crystal & space group & case & theory & remark & result & experiment \\
\hline
half-Heusler MgCuSb(110) slab & F-43m, No. 216 & 6.5 Å thick layer & PBEsol & - & electronic density of states near the Fermi level (within about 0.2 eV) 0.326 states/eV per atom & - \\
orthorhombic VW3N4(100) slab & Imm2, No. 44 & 5.7 Å thick layer & PBEsol & - & electronic density of states near the Fermi level (within about 0.2 eV) 0.554 states/eV per atom & - \\
tetragonal RhAl8(100) slab & I4/mmm, No. 139 & 4.2 Å thick layer & r²SCAN+SOC & doubtful & electronic density of states near the Fermi level (within about 0.2 eV) 0.493 states/eV per atom & - \\
trigonal IrNi3Se8 & P-3m1, No. 164 & sheet, 3-layer slab & HSE06+D3(BJ) & - & electronic density of states near the Fermi level (within about 0.2 eV) 0.170 states/eV per atom & - \\
monoclinic PdAuSn6Sb2(100) slab & C2, No. 5 & 5.8 Å thick layer & LDA & - & electronic density of states near the Fermi level (within about 0.2 eV) 0.479 states/eV per atom & - \\
tetragonal ZrTi4 & I4/m, No. 87 & - & r2SCAN & - & electronic density of states near the Fermi level (within about 0.2 eV) 1.347 states/eV per atom & - \\
tetragonal IrRh2Pt(110) slab & P4/mmm, No. 123 & 3.8 Å thick layer & r²SCAN+SOC & - & electronic density of states near the Fermi level (within about 0.2 eV) 1.860 states/eV per atom & - \\
monoclinic Mo3IrPt2(001) slab & P2/m, No. 10 & 13.3 Å thick layer & r²SCAN+SOC & - & electronic density of states near the Fermi level (within about 0.2 eV) 0.674 states/eV per atom & - \\
Ni3Sn-type UPt3 & - & - & r2SCAN & - & electronic density of states near the Fermi level (within about 0.2 eV) 1.064 states/eV per atom; degree of spin polarisation around E_F 76.53 %; largest local spin magnetic moment μ_spin 1.726 μB & ordered moment 0.02 μB (MgCd3 type, for U, approximate value, neutron diffraction) \\
tetragonal PtCu4(001) slab & I4/m, No. 87 & 3.7 Å thick layer & r2SCAN & - & electronic density of states near the Fermi level (within about 0.2 eV) 0.332 states/eV per atom & - \\
cubic MnRhTe(110) slab & F-43m, No. 216 & 4.3 Å thick layer & r2SCAN & - & electronic density of states near the Fermi level (within about 0.2 eV) 0.694 states/eV per atom; degree of spin polarisation around E_F 77.61 %; largest local spin magnetic moment μ_spin 4.090 μB & - \\
tetragonal Ta5Mo4 & I4/mmm, No. 139 & - & MGGAC & - & electronic density of states near the Fermi level (within about 0.2 eV) 0.677 states/eV per atom & - \\
trigonal In2GaAs2Sb & P-3m1, No. 164 & - & PBEsol & - & electronic density of states near the Fermi level (within about 0.2 eV) 0.467 states/eV per atom; Voigt–Reuss–Hill shear modulus 25.03 GPa; polycrystalline Young's modulus (Hill) 66.78 GPa; elastic modulus C11 96.90 GPa; elastic modulus C12 49.49 GPa; elastic modulus C13 54.51 GPa & - \\
Zr3Fe2Cu & P4/mmm & (110) surface, 4.4 Å film & PBEsol & doubtful & electronic density of states near the Fermi level (within about 0.2 eV) 0.924 states/eV per atom & - \\
cubic Ag3Te(111) slab & Pm-3m, No. 221 & 9.8 Å thick layer & MS-PBEl & - & electronic density of states near the Fermi level (within about 0.2 eV) 0.225 states/eV per atom & - \\
orthorhombic Mo6Ag(010) slab & Fmmm, No. 69 & 10.9 Å thick layer & PBEsol & - & electronic density of states near the Fermi level (within about 0.2 eV) 0.766 states/eV per atom & - \\
tetragonal TiNi8(101) slab & I4/mmm, No. 139 & 12.7 Å thick layer & PBEsol & - & electronic density of states near the Fermi level (within about 0.2 eV) 1.341 states/eV per atom; degree of spin polarisation around E_F -52.41 %; largest local spin magnetic moment μ_spin 0.430 μB & - \\
monoclinic Fe2Pt2Pd5(001) slab & C2/m, No. 12 & 7.8 Å thick layer & PBEsol & - & electronic density of states near the Fermi level (within about 0.2 eV) 0.954 states/eV per atom; degree of spin polarisation around E_F -29.63 %; largest local spin magnetic moment μ_spin 3.345 μB & - \\
tetragonal Rh4CoAl5 & P4/mmm, No. 123 & - & HISS & - & electronic density of states near the Fermi level (within about 0.2 eV) 0.154 states/eV per atom; degree of spin polarisation around E_F 40.20 %; largest local spin magnetic moment μ_spin 1.443 μB & - \\
tetragonal Y5Au4Al & P4/mmm, No. 123 & - & mBEEF & - & electronic density of states near the Fermi level (within about 0.2 eV) 0.513 states/eV per atom & - \\
tetragonal Hf2TiRh3(110) slab & P4/mmm, No. 123 & 8.7 Å thick layer & r²SCAN+SOC & - & electronic density of states near the Fermi level (within about 0.2 eV) 0.645 states/eV per atom & - \\
orthorhombic Zr2Pt3Si4(110) slab & Cmce, No. 64 & 5.1 Å thick layer & PBEsol & - & electronic density of states near the Fermi level (within about 0.2 eV) 0.507 states/eV per atom & - \\
tetragonal TaVMo(100) slab & P4/nmm, No. 129 & 6.2 Å thick layer & r²SCAN+SOC & - & electronic density of states near the Fermi level (within about 0.2 eV) 0.896 states/eV per atom & - \\
Pd8Al & - & (001) film, about 8 Å thick, with In for the outermost Al & PBEsol & - & electronic density of states near the Fermi level (within about 0.2 eV) 1.213 states/eV per atom & - \\
hexagonal InSnSb(11-20) slab & P63mc, No. 186 & 4.2 Å thick layer & PBEsol & doubtful & electronic density of states near the Fermi level (within about 0.2 eV) 0.447 states/eV per atom & - \\
orthorhombic Sn2Si3C4Ge(010) slab & Imm2, No. 44 & 6.9 Å thick layer & LDA & - & electronic density of states near the Fermi level (within about 0.2 eV) 0.207 states/eV per atom & - \\
BaAg & Pnma & (010) surface, 4.9 Å film & PBEsol & doubtful & electronic density of states near the Fermi level (within about 0.2 eV) 0.543 states/eV per atom & - \\
monoclinic MgTi5N6(010) slab & C2/m, No. 12 & 13.4 Å thick layer & r2SCAN & - & electronic density of states near the Fermi level (within about 0.2 eV) 0.365 states/eV per atom & - \\
TiRu & - & (110) film, ≈9 Å thick, Ti → Ta substitution at the outermost Ti sites & LDA & - & electronic density of states near the Fermi level (within about 0.2 eV) 0.580 states/eV per atom & - \\
Sc3Pd2 & P4/mbm & (100) surface, 3.6 Å film & HSE06 & - & electronic density of states near the Fermi level (within about 0.2 eV) 0.519 states/eV per atom & - \\
tetragonal VNi(110) slab & P4/mmm, No. 123 & 10.6 Å thick layer & LDA & - & electronic density of states near the Fermi level (within about 0.2 eV) 1.202 states/eV per atom & - \\
rhombohedral PtAg2Cu4(11-20) slab & R3m, No. 160 & 4.1 Å thick layer & HISS & - & electronic density of states near the Fermi level (within about 0.2 eV) 0.346 states/eV per atom & - \\